First-principles data

Within optB88-vdW//r2SCAN+rVV10, Mo(CO)6 adsorbed on a full inhibitor layer of HCOOH (bound by HCOOH + OH* → CHO2* + H2O; 4.1 per nm²) on amorphous SiO2 film surface with an areal OH density of 4.1/nm² (1.45 nm² cell) (remark: not checked against measurements; one patch of a glass that a learned potential made; the slab has a lower form) is found to have a molecular adsorption energy (negative if bound) of -0.69 eV.
Tetrakis(dimethylamido)hafnium adsorbed on a full inhibitor layer of acetic acid (bound by AcOH + OH* → C2H3O2* + H2O; 4.1 per nm²), less one molecule per cell, on amorphous TiO2 film surface with an areal OH density of 4.1/nm² (1.46 nm² cell) was studied in HSE06-D3(BJ)//r2SCAN+rVV10 (remark: not checked against measurements; one patch of a glass that a learned potential made), where its molecular adsorption energy (negative if bound) equals -1.13 eV.